Simulation summary

r2SCAN run on HfTaMn2 (space group P4/mmm), (101) surface, ending in half a plane of Ta over Mn finished: directionally averaged tensile surface stress = 0.6 N/m
r2SCAN run on Al20Ti2Pr (space group Fd-3m), (110) facet, half a plane of TiAl termination above 2 Al finished: directionally averaged tensile surface stress = 2.0 N/m
r2SCAN+rVV10 run on TlI-type tin(II) sulfide, (131) facet, Sn termination above S finished: directionally averaged tensile surface stress = -0.6 N/m
r2SCAN+rVV10 run on PdTa2S6 (space group C2/m), (40-1) facet, S termination above S, Ta, S and Pd finished: directionally averaged tensile surface stress = 0.5 N/m
r2SCAN+rVV10 run on C12H8Hg2I4N6 (space group P-1), (111) facet, I (out of C2N2I) termination above I, Hg, 2 H, H, C2N2 (out of C2N2I) and CN finished: directionally averaged tensile surface stress = 0.1 N/m
r2SCAN run on beryllium sulphide (space group P4_2/mnm), (100) facet, Be termination above S finished: directionally averaged tensile surface stress = 0.5 N/m
r2SCAN run on GdAu2Si2 (space group I4/mmm), (101) surface, ending in half a plane of Gd over Au finished: directionally averaged tensile surface stress = 0.8 N/m
r2SCAN run on Sc2AsSe (space group P63/mmc), (10-10) surface, ending in Se (out of Sc2Se) over 2 Sc (out of Sc2Se) and 2 As finished: directionally averaged tensile surface stress = 0.6 N/m
r2SCAN run on BaB3F12 (space group P6_3/m), (10-11) facet, half a plane of F termination above half a plane of F, F (out of BF), B (out of BF), half a plane of F, B, half a plane of F and 3 F (remark: The work function lies outside the usual range, so it may be wrong) finished: directionally averaged tensile surface stress = 0.2 N/m
r2SCAN run on Rh2CaSi2 (space group I4/mmm), (103) facet, Rh termination above Si finished: directionally averaged tensile surface stress = -0.4 N/m
r2SCAN run on GaZr3C (space group Cmcm), (010) facet, half a plane of Ga termination above 2 Zr finished: directionally averaged tensile surface stress = 1.8 N/m
r2SCAN+rVV10 run on VAgP2S6 (space group P2/c), (010) facet, Ag termination above 2 S finished: directionally averaged tensile surface stress = 0.1 N/m
r2SCAN run on BeHgSe2 (space group I-42d), (110) facet, Se termination above HgBe finished: directionally averaged tensile surface stress = 0.4 N/m
r2SCAN run on alpha-tungstic oxide (space group P4/nmm), (111) facet, half a plane of O termination above W finished: directionally averaged tensile surface stress = 2.3 N/m
r2SCAN+rVV10 run on FeBiO (space group P2/c), (001) facet, O termination above Fe finished: directionally averaged tensile surface stress = -1.4 N/m
r2SCAN run on zircon-type terbium chromate(V), (101) facet, O termination above CrO and O finished: directionally averaged tensile surface stress = 0.5 N/m